Calculated properties

transition-state theory on r2SCAN+rVV10 predicts that (dimethylamino)trimethylsilane adsorbed on α-cristobalite SiO2(101) with 4.9 NH2 per nm² (1.63 nm² cell) (remark: not checked against measurements; the slab has a lower form; the surface is metastable, as it has a lower form) has an Arrhenius activation energy of molecular desorption at 250 °C of 0.55 eV, a log10 of the prefactor of molecular desorption in s⁻¹ at 250 °C of 17.1, a lg(k_des/s⁻¹), molecular desorption, T = 150 °C of 10.6, a lg(k_des/s⁻¹), molecular desorption, T = 250 °C of 11.8 and a lg(k_des/s⁻¹), molecular desorption, T = 350 °C of 12.7. HSE06-D3(BJ)//r2SCAN+rVV10 predicts that the reaction O-H* + O-SiH2(NEt2)* → (O)2SiH2* + HNEt2 (later ligand exchange; following O-H* + SiH2(NEt2)2 → O-SiH2(NEt2)* + HNEt2; the grafted Si is bonded to one O of the surface) on amorphous InGaZnO4 with an areal OH density of 6.9 groups/nm² (1.16 nm² cell) (remark: r2SCAN+rVV10 missed its lab check on barriers; may be largely strain; one patch of a glass that a learned potential made) has an activation energy of 0.87 eV, a reverse reaction barrier relative to the adsorbed product state of 0.19 eV and an energetic span of the reaction path, desorption included (largest rise from any state to a later one) of 1.68 eV. HSE06 on r2SCAN+rVV10 geometries predicts that an unsupported 7-cation-layer HfO2 (110) slab cleaved from the tetragonal P42/nmc phase (indexed on a 3.6 × 3.6 × 5.2 Å cell, bare, held to its symmetry) (remark: not checked against measurements) has a total energy of the corresponding bulk phase relative to the bulk m-phase (P21/c) of 154.7 meV per cation. transition-state theory on r2SCAN+rVV10 predicts that the reaction MoO2Cl2 → MoO2Cl* + Cl* at a full inhibitor layer of trimethoxy(propyl)silane (bound by Si(nPr)(OMe)3 → SiC6H15O3* + ½ H2; 1.9 per nm²) on bare Ru(0001) slab (1.57 nm² cell, gas at 10 Pa) (remark: not checked against measurements; from a constrained structure, not a true saddle; the adsorbed precursor is ionized, so this holds only at about one per cell; the inhibitors move aside, over an unknown barrier; the rate leaves out the wait in a deeper state, so may be far too fast; the top may be a constrained point on the way into the layer; with estimated vibrations) has a log10 of the attempt frequency for reaction from the adsorbed state in s⁻¹ at 400 °C of 12.2 and a common logarithm of the forward reaction rate coefficient (per second, from the adsorbed state) at 400 °C of 8.7. RPBE ΔSCF on r2SCAN+rVV10 geometries predicts that a B atom (in B2H3; bonded to 2 H and B, and to 2 Ir of the surface; one of 2 alike) of reacted B2H6 (split into B2H3 (on Ir) and 3 × H (on Ir)) on Ir(111) (clean surface) (coverage 0.98 per nm²) (remark: not checked against measurements; other products may be lower) has a B 1s binding energy shift with respect to B bound to 4 H and another B in gaseous B2H6 (adsorbate-free surface's work function added) of -2.75 eV.